crystal & space group & method & result \\
\hline
CuMnInTe3 & Cm & r2SCAN+rVV10 and PBEsol+U & maximum longitudinal piezoelectric modulus e 0.08 C/m2; maximum longitudinal piezoelectric strain coefficient 1.7 pC/N; highest piezoelectric d constant for shear deformation 3.4 pC/N; hydrostatic charge coefficient d_h (absolute value) 0.5 pC/N; longitudinal piezoelectric g constant maximised over direction 15.0 mV m/N; largest squared electromechanical coupling coefficient for thickness vibration 0.1 % \\
ordered Mg0.25Zn0.75Se & I-42m & r²SCAN & maximum longitudinal piezoelectric modulus e 0.08 C/m2; maximum longitudinal piezoelectric strain coefficient 1.1 pC/N; highest piezoelectric d constant for shear deformation 1.9 pC/N; hydrostatic charge coefficient d_h (absolute value) 0.0 pC/N; longitudinal piezoelectric g constant maximised over direction 14.2 mV m/N; largest squared electromechanical coupling coefficient for thickness vibration 0.1 % \\
Ho3CuSnS7 & P63 & r²SCAN & maximum longitudinal piezoelectric modulus e 0.78 C/m2; maximum longitudinal piezoelectric strain coefficient 14.8 pC/N; highest piezoelectric d constant for shear deformation 16.4 pC/N; hydrostatic charge coefficient d_h (absolute value) 5.2 pC/N; longitudinal piezoelectric g constant maximised over direction 104 mV m/N; largest squared electromechanical coupling coefficient for thickness vibration 5.3 % \\
Mg3In2S6 & R3 & r2SCAN+rVV10 and r2SCAN & maximum longitudinal piezoelectric modulus e 0.66 C/m2; maximum longitudinal piezoelectric strain coefficient 15.1 pC/N; highest piezoelectric d constant for shear deformation 20.3 pC/N; hydrostatic charge coefficient d_h (absolute value) 0.7 pC/N; longitudinal piezoelectric g constant maximised over direction 146 mV m/N; largest squared electromechanical coupling coefficient for thickness vibration 6.6 % \\
SrLaSbTe & R3m & r2SCAN+rVV10 and r2SCAN & maximum longitudinal piezoelectric modulus e 0.13 C/m2; maximum longitudinal piezoelectric strain coefficient 1.4 pC/N; highest piezoelectric d constant for shear deformation 2.8 pC/N; hydrostatic charge coefficient d_h (absolute value) 0.2 pC/N; longitudinal piezoelectric g constant maximised over direction 9.0 mV m/N; largest squared electromechanical coupling coefficient for thickness vibration 0.1 % \\
BiScCr2O6 & R3 & r2SCAN+U and HSE06 & maximum longitudinal piezoelectric modulus e 2.04 C/m2; maximum longitudinal piezoelectric strain coefficient 10.6 pC/N; highest piezoelectric d constant for shear deformation 9.5 pC/N; hydrostatic charge coefficient d_h (absolute value) 8.9 pC/N; longitudinal piezoelectric g constant maximised over direction 50.5 mV m/N; largest squared electromechanical coupling coefficient for thickness vibration 9.4 % \\
W3MoSe4S4 & P3m1 & r2SCAN+rVV10 and r2SCAN & maximum longitudinal piezoelectric modulus e 0.05 C/m2; maximum longitudinal piezoelectric strain coefficient 0.3 pC/N; highest piezoelectric d constant for shear deformation 0.5 pC/N; hydrostatic charge coefficient d_h (absolute value) 0.0 pC/N; longitudinal piezoelectric g constant maximised over direction 2.0 mV m/N; largest squared electromechanical coupling coefficient for thickness vibration 0.0 % \\
CuFe5O8 & F-43m & PBEsol+U & maximum longitudinal piezoelectric modulus e 0.16 C/m2; maximum longitudinal piezoelectric strain coefficient 1.1 pC/N; highest piezoelectric d constant for shear deformation 2.0 pC/N; hydrostatic charge coefficient d_h (absolute value) 0.0 pC/N; longitudinal piezoelectric g constant maximised over direction 6.9 mV m/N; largest squared electromechanical coupling coefficient for thickness vibration 0.1 % \\
ZnInAlTe4 & I-4 & r2SCAN+rVV10 and r2SCAN & maximum longitudinal piezoelectric modulus e 0.15 C/m2; maximum longitudinal piezoelectric strain coefficient 3.0 pC/N; highest piezoelectric d constant for shear deformation 7.3 pC/N; hydrostatic charge coefficient d_h (absolute value) 0.0 pC/N; longitudinal piezoelectric g constant maximised over direction 31.1 mV m/N; largest squared electromechanical coupling coefficient for thickness vibration 0.3 % \\
Sr6(BP4O16)(PO4) & I-4c2 & r²SCAN & maximum longitudinal piezoelectric modulus e 0.40 C/m2; maximum longitudinal piezoelectric strain coefficient 5.3 pC/N; highest piezoelectric d constant for shear deformation 14.6 pC/N; hydrostatic charge coefficient d_h (absolute value) 0.0 pC/N; longitudinal piezoelectric g constant maximised over direction 54.8 mV m/N; maximum e_31,f 0.63 C/m2 \\
CaBi2ZrO6 & R3 & r²SCAN & maximum longitudinal piezoelectric modulus e 4.48 C/m2; hydrostatic charge coefficient d_h (absolute value) 40.9 pC/N; longitudinal piezoelectric g constant maximised over direction 163 mV m/N; largest squared electromechanical coupling coefficient for thickness vibration 47.0 %; highest electromechanical coupling k² in the thickness-shear mode 77.5 %; maximum e_31,f 7.01 C/m2 \\
CaFeOS & P63mc & r2SCAN and HSE06 & maximum longitudinal piezoelectric modulus e 0.57 C/m2; maximum longitudinal piezoelectric strain coefficient 10.8 pC/N; highest piezoelectric d constant for shear deformation 18.2 pC/N; hydrostatic charge coefficient d_h (absolute value) 0.0 pC/N; longitudinal piezoelectric g constant maximised over direction 102 mV m/N; largest squared electromechanical coupling coefficient for thickness vibration 2.6 % \\